Simulation summary

At the r²SCAN level, a neutral Ti-site vacancy (VTi) (site 4 of 5) in monoclinic Ti$_6$Zr$_2$Si$_7$Ge (space group Cm, monoclinic) (32 atoms per supercell) shows a density of states within about 0.4 eV of the Fermi level of 0.426 states/eV per atom.
At the vdW-DF2 level, cubic MoYBa$_2$O$_6$ (space group Fm$\bar{3}$m, cubic) shows a density of states within about 0.4 eV of the Fermi level of 0.404 states/eV per atom.
At the AM05 level, Al4Zr2C5 (space group R-3m) shows a density of states within about 0.4 eV of the Fermi level of 0.172 states/eV per atom.
At the r²SCAN level, a neutral C-site vacancy (VC) in hexagonal ZnCr$_2$C (space group P6$_3$/mmc, hexagonal) (32 atoms per supercell) (remark: doubtful) shows a density of states within about 0.4 eV of the Fermi level of 0.565 states/eV per atom, a spin polarisation near the Fermi level of -9.10 %, a net spin moment of the cell of 4.387 μB and a largest spin moment on one atom of 2.434 μB.
At the r²SCAN level, an Ag-for-Ni substitution (AgNi) in rhombohedral Ni$_6$Ca$_2$GeC (space group R$\bar{3}$m, rhombohedral) (1 out of 24) shows a density of states within about 0.4 eV of the Fermi level of 0.500 states/eV per atom.
According to HSE, a Bi-for-Hf substitution (BiHf) (next to 3 N) in monoclinic Zr$_3$Hf$_3$CN$_3$ (space group Cm, monoclinic) (1 out of 9) has a density of states within about 0.4 eV of the Fermi level of 0.290 states/eV per atom.
According to r²SCAN, a Li-for-Ga substitution (LiGa) in tetragonal GaZr$_4$Si (space group I422, tetragonal) (1 out of 4) has a density of states within about 0.4 eV of the Fermi level of 0.818 states/eV per atom.
At the v2-sregTM level, tetragonal Co$_2$CaSiGe (space group I4mm, tetragonal) shows a density of states within about 0.4 eV of the Fermi level of 0.479 states/eV per atom.
At the vdW-DF-cx level, the neutral S self-interstitial (S$_{i}$) in monoclinic TaSnTiS$_6$ (space group Cm, monoclinic) (27 atoms per supercell) shows a density of states within about 0.4 eV of the Fermi level of 0.358 states/eV per atom.
According to HSE, an Au-for-Ir substitution (AuIr) (site 2 of 4) in tetragonal RhIr$_9$Nb$_2$ (space group P4/mmm, tetragonal) (5.56% Au substitution) has a density of states within about 0.4 eV of the Fermi level of 0.591 states/eV per atom.
According to GGA-PBEsol, a neutral C-site vacancy (VC) (next to 6 Mo) in trigonal Al$_2$Mo$_3$NbC$_2$ (space group P3m1, trigonal) (32 atoms per supercell) has a density of states within about 0.4 eV of the Fermi level of 0.461 states/eV per atom.
According to r²SCAN, Ba2Nb5O9 (space group P4/mmm) has a density of states within about 0.4 eV of the Fermi level of 0.174 states/eV per atom.
According to GGA-PBEsol, Zr2Ni2P3 (space group P-1) has a density of states within about 0.4 eV of the Fermi level of 0.444 states/eV per atom.
At the vdW-DF level, a neutral W antisite on the Nb site (WNb) in orthorhombic WNb$_2$TaSe$_8$ (space group Imm2, orthorhombic) (24 atoms per supercell) (remark: doubtful: the cell's symmetry or starting geometry may have kept it from a lower structure) shows a density of states within about 0.4 eV of the Fermi level of 0.541 states/eV per atom.
At the OFR2 level, a Re-for-Al substitution (ReAl) in trigonal aluminium diboride (space group P$\bar{3}$m1, trigonal) (1 out of 18) shows a density of states within about 0.4 eV of the Fermi level of 0.136 states/eV per atom.
At the r²SCAN level, WMo7N4 (space group Pmm2) shows a density of states within about 0.4 eV of the Fermi level of 0.580 states/eV per atom.
According to vdW-DF2, Ta substituting for Zr in Zr2Pd9Ga (space group P4/mmm) (1 in 4) has a density of states within about 0.4 eV of the Fermi level of 0.204 states/eV per atom.
At the GGA-PBEsol level, a Pd-for-Ni substitution (PdNi) in cubic NiTi$_2$ (space group Fd$\bar{3}$m, cubic) (1 out of 8) shows a density of states within about 0.4 eV of the Fermi level of 1.454 states/eV per atom.
At the r²SCAN level, a Pd-for-Hf substitution (PdHf) in rock-salt hafnium(IV) carbide (space group Fm$\bar{3}$m, cubic) (25% Pd substitution) shows a density of states within about 0.4 eV of the Fermi level of 0.428 states/eV per atom.
According to r2SCAN-L, Si substituting for Ga in Y3GaO (space group Cmcm) (1 in 6) has a density of states within about 0.4 eV of the Fermi level of 0.720 states/eV per atom.
According to r²SCAN, trigonal AlNiPdHf (space group P$\bar{3}$m1, trigonal) has a density of states within about 0.4 eV of the Fermi level of 0.481 states/eV per atom.
According to GGA-PBEsol, La2Ni2Ga (space group C2/c) has a density of states within about 0.4 eV of the Fermi level of 0.748 states/eV per atom.
At the r2SCAN+SOC level, a Sb-for-W substitution (SbW) in trigonal WTa$_2$N$_3$ (space group P3, trigonal) (1 out of 6) shows a density of states within about 0.4 eV of the Fermi level of 0.280 states/eV per atom.
At the HSE level, a neutral Ge-site vacancy (VGe) in trigonal Zr$_8$Ge$_2$C$_3$N$_3$ (space group P$\bar{3}$m1, trigonal) (48 atoms per supercell) shows a density of states within about 0.4 eV of the Fermi level of 0.270 states/eV per atom.
According to AM05, a sheet of NbMo2Se4Te2 (remark: doubtful: the cell's symmetry or starting geometry may have kept it from a lower structure) has a density of states within about 0.4 eV of the Fermi level of 0.505 states/eV per atom.
According to r²SCAN, an Ag-for-Au substitution (AgAu) in cubic AuPtScMg (space group F$\bar{4}$3m, cubic) (1 out of 16) has a density of states within about 0.4 eV of the Fermi level of 0.475 states/eV per atom.
At the mBEEF level, tetragonal Pt$_2$PdSi$_2$ (space group P4/mbm, tetragonal) shows a density of states within about 0.4 eV of the Fermi level of 0.154 states/eV per atom.
At the AM05 level, hexagonal Ga$_3$PtNb$_2$ (space group P6$_3$/mmc, hexagonal) shows a density of states within about 0.4 eV of the Fermi level of 0.380 states/eV per atom.
At the MS0 level, Au substituting for Pd (4-fold site) in Pd2Si (space group P31m) (1 in 18) shows a density of states within about 0.4 eV of the Fermi level of 0.167 states/eV per atom.
According to GGA-PBEsol, cubic SnInZn (space group F$\bar{4}$3m, cubic) has a density of states within about 0.4 eV of the Fermi level of 0.436 states/eV per atom.
At the r²SCAN level, a neutral Nb-site vacancy (VNb) in tetragonal Nb$_2$Ta$_3$ (space group I4/mmm, tetragonal) (25 atoms per supercell) shows a density of states within about 0.4 eV of the Fermi level of 1.308 states/eV per atom.
According to r²SCAN, Y2Sn3Si (space group C2221) has a density of states within about 0.4 eV of the Fermi level of 0.414 states/eV per atom.